Computed values

r2SCAN gives ZrCo6Ge4Si2 (space group P-6m2) (+1% biaxial strain in the (0001) plane) a calculated bandgap energy of 0.00 eV.
r²SCAN+D3(BJ) predicts that CH3Cl (space group Cmc21, #36) (at 6 GPa) has a calculated bandgap energy of 5.81 eV.
TASK predicts that In2AlGa3Se6 (space group P-1, #2) (P-1 order with 40% unlike pairs) has a calculated bandgap energy of 1.92 eV.
HSE06@PBE gives Cs2AgBiBr6 (space group Fm-3m) a calculated bandgap energy of 2.05 eV. In the lab, it shows a band gap of 2.1 eV (double perovskite, single crystal, indirect).
LDA gives Hf2TiS5Se (space group P3m1, #156) (remark: doubtful: the gap is so narrow that the bands may be crossed or inverted) a calculated bandgap energy of 0.02 eV.
AM05 gives MnFe2Co2 (space group Fmm2, #42) a calculated bandgap energy of 0.00 eV.
PBEsol+DMFT predicts that CoNi3Cu2 (space group P3m1, #156) (-1.2% uniaxial strain along [11-20]) has a calculated bandgap energy of 0.00 eV.
HSE06 gives Al3GaBP5 (space group Cm, #8) (-1% uniaxial strain along [001]) a calculated bandgap energy of 1.70 eV.
PBEsol+D3(BJ)-ATM predicts that Sr3Ta2TiO9 (space group P-3m1, #164) (-1.6% uniaxial strain along [11-20]) has a calculated bandgap energy of 0.00 eV.
r²SCAN+D3(BJ) predicts that C2H6Cl5SeTa (space group Cmc21) (at 2 GPa) has a calculated bandgap energy of 2.40 eV.
WC gives B2 CoGa (at 20 GPa) a calculated bandgap energy of 0.00 eV.
LDA gives ThBi (space group R-3m, #166) (+2% uniaxial strain along [0001], other dimensions held) a calculated bandgap energy of 0.00 eV.
r²SCAN+D4 predicts that MgZn5S4Se2 (space group P3m1, #156) (at 4 GPa) has a calculated bandgap energy of 2.35 eV.
PBEsol predicts that layered hexagonal MgMoN2 has a calculated bandgap energy of 0.73 eV.
mTASK gives sulfur dioxide (space group P21, #4) a calculated bandgap energy of 3.49 eV.
LDA gives W2Si3C5 (space group Imm2) (+3% uniaxial strain along [010], other dimensions held) a calculated bandgap energy of 0.00 eV.